Fe(PH₃)(CO)₄ (solid), molecular crystal, space group Cc, 2 formula units per primitive cell / r2SCAN+rVV10//rev-vdW-DF2 (remark: the same calculation in rev-vdW-DF2 missed its lab check on differences between like compounds; melting and decomposition are ignored) / log10 of the vapor pressure in Pa (-50 °C) -3.3 / log10 of the vapor pressure in Pa (0 °C) 0.1 / log10 of the vapor pressure in Pa (25 °C) 1.4 / log10 of the vapor pressure in Pa (50 °C) 2.5 / sublimation temperature at a vapor pressure of 1 Torr 313 K
solid Ga(MeCN)Cl3, molecular crystal, space group P21/c / r2SCAN-D4//rev-vdW-DF2 (remark: the same calculation in rev-vdW-DF2 missed its lab check on differences between like compounds; melting and decomposition are ignored; this method overstates metal-organics' vapor pressures, on average over tenfold) / log10 of the vapor pressure in Pa (25 °C) -4.0 / log10 of the vapor pressure in Pa (125 °C) 0.8 / log10 of the vapor pressure in Pa (175 °C) 2.3 / log10 of the vapor pressure in Pa (225 °C) 3.6 / sublimation temperature at a vapor pressure of 1 Torr 441 K
solid Ga(C3H9OP)Cl3 (C3H9OP has SMILES CP(C)(C)=O), molecular crystal, space group Cc, 2 formula units per primitive cell / r2SCAN-D4//rev-vdW-DF2 (remark: the same calculation in rev-vdW-DF2 missed its lab check on differences between like compounds; melting and decomposition are ignored; this method overstates metal-organics' vapor pressures, on average over tenfold) / log10 of the vapor pressure in Pa (25 °C) -4.4 / log10 of the vapor pressure in Pa (125 °C) 0.7 / log10 of the vapor pressure in Pa (175 °C) 2.3 / log10 of the vapor pressure in Pa (225 °C) 3.6 / sublimation temperature at a vapor pressure of 1 Torr 441 K
Ru₃(CO)₁₂ (solid), crystal of discrete molecules packed in P21/c, 4 f.u. in the primitive cell / rev-vdW-DF2 (remark: this method missed its lab check on differences between like compounds; melting and decomposition are ignored; this method overstates metal-organics' vapor pressures, on average over tenfold; this functional's sublimation energies depend on the pseudopotentials) / log10 of the vapor pressure in Pa (0 °C) -0.9 / log10 of the vapor pressure in Pa (25 °C) 0.8 / log10 of the vapor pressure in Pa (50 °C) 2.2 / log10 of the vapor pressure in Pa (100 °C) 4.5 / sublimation temperature at a vapor pressure of 1 Torr 321 K
solid Al2(C6H12NO)2(Me)4 (C6H12NO has SMILES CC([O-])=NC(C)(C)C), molecular crystal, space group C2 / PBE0-D4//rev-vdW-DF2 (remark: the same calculation in rev-vdW-DF2 missed its lab check on differences between like compounds; melting and decomposition are ignored; this method overstates metal-organics' vapor pressures, on average over tenfold) / log10 of the vapor pressure in Pa (25 °C) 1.2 / log10 of the vapor pressure in Pa (75 °C) 3.5 / log10 of the vapor pressure in Pa (125 °C) 5.2 / sublimation temperature at a vapor pressure of 1 Torr 316 K
solid In2(C2H7N2)2(Me)4 (C2H7N2 has SMILES CN(C)[NH-]), P-1 molecular crystal, 1 f.u. per primitive unit cell, hypothetical packing using the Ga analogue as template / PBE0-D4//rev-vdW-DF2 (remark: the same calculation in rev-vdW-DF2 missed its lab check on differences between like compounds; melting and decomposition are ignored; this method overstates metal-organics' vapor pressures, on average over tenfold; the real compound may be bridged, and far less volatile) / log10 of the vapor pressure in Pa (0 °C) 0.5 / log10 of the vapor pressure in Pa (25 °C) 1.9 / log10 of the vapor pressure in Pa (50 °C) 3.1 / log10 of the vapor pressure in Pa (100 °C) 5.0 / sublimation temperature at a vapor pressure of 1 Torr 302 K
solid Ga(C7H9N)Cl3 (C7H9N has SMILES Cc1cncc(C)c1), crystal of discrete molecules packed in P-1, 2 f.u. in the primitive cell / PBE0-D4//rev-vdW-DF2 (remark: the same calculation in rev-vdW-DF2 missed its lab check on differences between like compounds; melting and decomposition are ignored; this method overstates metal-organics' vapor pressures, on average over tenfold; a very soft mode may overstate the entropy and pressure) / log10 of the vapor pressure in Pa (25 °C) -3.7 / log10 of the vapor pressure in Pa (100 °C) 0.4 / log10 of the vapor pressure in Pa (150 °C) 2.3 / log10 of the vapor pressure in Pa (200 °C) 3.8 / sublimation temperature at a vapor pressure of 1 Torr 417 K
solid In(C4H10NO)(Me)2 (C4H10NO has SMILES CNCCC[O-]), molecular crystal, space group P21, 2 formula units per primitive cell, hypothetical packing copied from the Ga analogue / PBE0-D4//rev-vdW-DF2 (remark: the same calculation in rev-vdW-DF2 missed its lab check on differences between like compounds; melting and decomposition are ignored; this method overstates metal-organics' vapor pressures, on average over tenfold; the real compound may be bridged, and far less volatile; a very soft mode may overstate the entropy and pressure) / log10 of the vapor pressure in Pa (25 °C) -2.8 / log10 of the vapor pressure in Pa (100 °C) 1.1 / log10 of the vapor pressure in Pa (150 °C) 2.9 / log10 of the vapor pressure in Pa (200 °C) 4.3 / sublimation temperature at a vapor pressure of 1 Torr 400 K
solid Sn(C5H8NS2)(Me)2Cl (C5H8NS2 has SMILES S=C([S-])N1CCCC1), crystal of discrete molecules packed in P-1, 2 f.u. in the primitive cell / r2SCAN-D4//rev-vdW-DF2 (remark: the same calculation in rev-vdW-DF2 missed its lab check on differences between like compounds; melting and decomposition are ignored; this method overstates metal-organics' vapor pressures, on average over tenfold) / log10 of the vapor pressure in Pa (25 °C) -2.1 / log10 of the vapor pressure in Pa (100 °C) 1.7 / log10 of the vapor pressure in Pa (150 °C) 3.5 / log10 of the vapor pressure in Pa (200 °C) 5.0 / sublimation temperature at a vapor pressure of 1 Torr 383 K
solid C13H36Si4 (SMILES C[Si](C)(C)C([Si](C)(C)C)([Si](C)(C)C)[Si](C)(C)C), crystal of discrete molecules, P213, 4 f.u. per primitive cell / PBE0-D4//rev-vdW-DF2 (remark: the same calculation in rev-vdW-DF2 missed its lab check on differences between like compounds; melting and decomposition are ignored) / log10 of the vapor pressure in Pa (25 °C) 0.1 / log10 of the vapor pressure in Pa (75 °C) 2.3 / log10 of the vapor pressure in Pa (125 °C) 4.0 / log10 of the vapor pressure in Pa (175 °C) 5.2 / sublimation temperature at a vapor pressure of 1 Torr 343 K
solid Co(C6H12N3S2)3 (C6H12N3S2 has SMILES CN(C)C(=S)N=C([S-])N(C)C), molecular crystal, space group Pca21, 4 formula units per primitive cell / r2SCAN-D4//rev-vdW-DF2 (remark: the same calculation in rev-vdW-DF2 missed its lab check on differences between like compounds; melting and decomposition are ignored; this method overstates metal-organics' vapor pressures, on average over tenfold; a very soft mode may overstate the entropy and pressure) / log10 of the vapor pressure in Pa (25 °C) -15.6 / log10 of the vapor pressure in Pa (300 °C) 2.1 / log10 of the vapor pressure in Pa (350 °C) 3.6 / log10 of the vapor pressure in Pa (400 °C) 4.8 / sublimation temperature at a vapor pressure of 1 Torr 575 K
Al₂I₆ (solid), crystal of discrete molecules packed in P21/c, 2 f.u. in the primitive cell / PBE0-D4//rev-vdW-DF2 (remark: the same calculation in rev-vdW-DF2 missed its lab check on differences between like compounds; melting and decomposition are ignored; a very soft mode may overstate the entropy and pressure) / log10 of the vapor pressure in Pa (25 °C) -7.4 / log10 of the vapor pressure in Pa (125 °C) -1.6 / log10 of the vapor pressure in Pa (175 °C) 0.4 / log10 of the vapor pressure in Pa (225 °C) 1.9 / sublimation temperature at a vapor pressure of 1 Torr 506 K